{"compound": "Bi6Se5Te", "space_group": "#156", "method": "PET-OMat-S+D3(BJ) (machine-learned potential)", "bulk modulus [GPa]": 38}
{"compound": "ordered Si0.5Sn0.5", "space_group": "#164", "method": "DFT-PBE", "bulk modulus [GPa]": 50}